First-principles data

Compound  Space group  Case  Functional  Remark  Result
WCuAl  Imma  -  EAM (force field)  -  G_VRH 59.32 GPa; E_VRH 159.5 GPa; ν (Hill average) 0.345; longitudinal sound velocity vl (polycrystalline) 4.906 km s⁻¹; polycrystalline shear wave velocity 2.389 km s⁻¹; θD^el 326.9 K
CaLaPd2Sb2  P-3m1, no. 164  -  PBEsol  -  ρ 7.339 g/cc; mean NN distance 2.835 Å; cell parameter a 4.528 Å; cell parameter along the c axis 8.095 Å; average of the 12 shortest interatomic distances from the Ca site 3.266 Å
Cs4ZnSb2  R-3m, no. 166  at the lattice parameters of Fr4ZnSb2  PBEsol  without LO-TO splitting  highest optical phonon frequency at Γ 272 cm-1
alpha-VIr  Cmmm, no. 65  -  LAK  -  density of states within about 0.2 eV of the Fermi energy 0.423 states/eV per atom; avg. Fermi velocity vF 3.167 10⁵ m/s
Mg2CdZnSe4  Pmm2  -  vdW-DF3-opt1  -  formation energy -0.93 eV per atom
Al2PSb  I-42d, no. 122  -  PBEsol  -  volume 24.4 A^3/atom
Ba3Ti2S7  I4/mmm, no. 139  under an applied pressure of 2 GPa  PBEsol  -  density of states within about 0.4 eV of the Fermi energy 0.257 states/eV per atom
Sr2Li2CoO2S2  I4/mmm, no. 139  +1.5% [001] uniaxial strain, lateral dimensions fixed  MACE-MPA-0 (machine-learned potential)  doubtful: it relaxed to a cell whose proportions differ from the given one's by over 8%; without LO-TO splitting  highest optical phonon frequency at Γ 481 cm-1
In3Li  Pm-3m, no. 221  -  HSE06  doubtful: differences from other cells or methods may come from unequal k-meshes, smearings or other settings  density of states within about 0.2 eV of the Fermi energy 0.407 states/eV per atom; avg. Fermi velocity vF 11.29 10⁵ m/s
Al3B4N7  R3m  at 10 GPa  rSCAN  -  calculated Eg 3.65 eV
Al2SnSe  I-42d, no. 122  +3% biaxial strain parallel to (110), zero out-of-plane strain  r²SCAN  doubtful  one-third of the trace of the high-frequency dielectric tensor 11.51; static refractive index n(0) averaged over directions 3.392
BaAg2SiSe4  I-42m  +0.5% biaxial strain in the (001) plane  MS-B86bl  -  calculated smallest valence-to-conduction band gap at the same k-point 1.422 eV